r²SCAN+rVV10 run on bare rutile SnO2(110), reaction SiMe3(NMe2) → SiMe3* + NMe2* (dissociative adsorption), 1.29 nm² cell (remark: charge probably enters the slab's conduction band, so it's sensitive to the k-mesh and method; sensitive to the slab's thickness; the path was followed in a higher electronic state) finished: zero-point correction to ΔE_rxn, from the separated reactants to the product = -0.01 eV
HISS run on H at an interstitial site in amorphous Ga-Zn oxide (Ga:Zn = 1:1 at. ratio), model 7 (162 atoms/cell) (remark: a learned potential made the glass; the activation energy is too high, to judge by measurements) finished: activation energy for long-range migration out of the deepest trap site, charge +1 = 1.43 eV
r²SCAN-D4//ωB97X-D3(BJ) run on the gas-phase dissociative ionization e⁻ + dmap → (CH3)2NCH2CHO + CH3⁺ + 2 e⁻, parent molecule: 1-dimethylamino-2-propoxyl radical (remark: not checked against measurements) finished: thermochemical threshold at 0 K = 10.78 eV
DD-PBE0 run on one added water molecule (whole or as two hydroxyls) in amorphous In-Ga oxide (In:Ga = 1:1), at a site beside a void where it rests at charge 0 as two hydroxyls, with O bonded to Ga at 1.86 Å, In at 2.14 Å, and O bonded to Ga at 2.01 Å, In at 2.41 Å, In at 2.60 Å (remark: a learned potential made the glass; not checked against measurements, and a related check on crystals missed; one site in one model) finished: energy of two hydroxyls relative to the intact molecule = -0.61 eV
DFT (r2SCAN) run on Si-decorated Σ9 (221)[1-10] symmetric tilt grain boundary in fcc Ir, number of solute atoms per unit GB area = 1.13 nm⁻² (remark: this method missed its lab check) finished: ΔE_seg of the lowest-energy segregation site vs. the most stable bulk Ir site (negative = favourable) = -0.71 eV
r²SCAN+rVV10 run on bare bixbyite In2O3(111), ligand transfer O* + COF2 → O-COF* + F*, which hands F to a top In atom (originally bonded to 5 O), 1.78 nm² cell (remark: not checked against measurements) finished: adsorption energy E_ads prior to reaction, with negative values for exothermic adsorption = -1.52 eV, energy of reaction, separated reactants to product = -1.48 eV
PBEsol on HSE06 geometries run on diamond cubic silicon (#227), Au(Si) defect, charge 0, spin 1/2, about C1 symmetry, nucleus: Si with 4 Si at 2.35 to 2.36 Å, 5.96 Å from the atom with the most spin (remark: not the lowest state that a search found; the ground state is unsure) finished: Voronoi atomic spin population ρ = 0.025 electrons
RPBE//rev-vdW-DF2 run on RhH(CO)2* + H* → Rh(CO)2* + H2* on RhAl(110) (Al/Rh termination) (remark: this method puts whole depositions too far uphill) finished: ΔEr (each adsorbed species calculated separately) = 0.13 eV
r²SCAN+rVV10 run on one H2 molecule on free-standing monolayer 1H-WS2 with one S vacancy in the upper face, dissociated and chemisorbed (remark: one such state, which may not be the lowest) finished: magnetic moment from the integrated net spin density = 0.00 μ_B
transition-state theory on r²SCAN+rVV10 run on hydroxylated monoclinic ZrO2(-111), with 4.5 bridging OH per nm², reaction O-H* + Zr(NMe2)4 → O-Zr(NMe2)3* + HNMe2 (Zr(NMe2)4 = tetrakis(dimethylamido)zirconium), 1.33 nm² cell, gas at 10 Pa (remark: this method missed its lab check on sticking probabilities; a lower path may exist; includes a rearrangement of the surface) finished: log10 of the net rate per site in s⁻¹ at 150 °C, for this reaction in the absence of competing ones = 4.2, log10 of the net rate per site in s⁻¹ at 250 °C, for this reaction in the absence of competing ones = 4.1, log10 of the net rate per site in s⁻¹ at 350 °C, for this reaction in the absence of competing ones = 4.1, log10 of the net rate per site in s⁻¹ at 450 °C, for this reaction in the absence of competing ones = 4.1
r²SCAN ΔSCF on r²SCAN+rVV10 geometries run on Ru(0001)-(2×2) with 0.25 ML of O in hcp sites, Si atom (in ISi; bonded to I, and to O and Ru of the surface) of reacted SiI4 (split into ISi (on O and Ru) and 3 × I (on Ru)), surface coverage 0.99 nm⁻² (remark: its lab check passed, but had no case like this; other products may be lower) finished: Fermi-referenced Si 2p3/2 XPS binding energy calibrated to a single measured peak = 100.21 eV
r²SCAN+rVV10 run on wurtzite Al0.83Sc0.17N with La on 8.33% of the cation sites, stress-free, one quasi-random Al36Sc8La4N48 cell (remark: this method missed its lab check) finished: ε∞ (E ⊥ c) = 5.09, εzz^∞ (z ∥ c) = 5.24